First-principles data

Q: What does AM05 give for neutral carbon at an interstitial site in CsSrGa4H4 (P2/m, monoclinic) (40-atom simulation cell, with respect to the elemental phases) (remark: doubtful: it includes the strain energy of another functional's geometry)?
A: The formation energy is 2.12 eV.

Q: What does DFT (LDA) give for the neutral silicon vacancy in ordered Ge0.75Si0.25 (P63mc, hexagonal) (32-site supercell, μ_Ge at the Ge-rich limit) (remark: doubtful)?
A: The formation energy is 2.27 eV.

Q: What does DFT-PBEsol give for a neutral P vacancy in GaAlPSb (P3m1) (36-atom cell, from the pure elements) (remark: doubtful)?
A: The formation energy is 2.07 eV.

Q: What does GFN1-xTB (tight binding) give for a neutral Ru vacancy in hcp Ru (P63/mmc) (36-atom cell, from the pure elements)?
A: The formation energy is 0.79 eV.

Q: What does DFT-PBEsol give for a neutral tungsten-on-niobium antisite defect in NbW2CN2 (P-6m2, hexagonal) (24-atom simulation cell, with respect to the elemental phases)?
A: The formation energy is 2.12 eV.

Task: estimate the DFT-PBE result for the neutral zirconium vacancy in ordered Zr0.4Ti0.6N (C2/m, monoclinic) (30-atom simulation cell, with respect to the elemental phases) (remark: doubtful: it includes the strain energy of another functional's geometry).
Answer: formation energy 2.63 eV

Q: What does MS2 give for neutral fluorine at an interstitial site in ordered Ge0.25Si0.75 (C2, monoclinic) (24-site supercell, μ_Si at the Si-rich limit) (remark: doubtful: it includes the strain energy of another functional's geometry)?
A: The formation energy is -1.81 eV.

Task: estimate the DFT (LDA) result for the neutral tungsten vacancy in NbWS4 (P-6m2, hexagonal) (24-atom simulation cell, with respect to the elemental phases) (remark: doubtful: it includes the strain energy of another functional's geometry).
Answer: formation energy 6.41 eV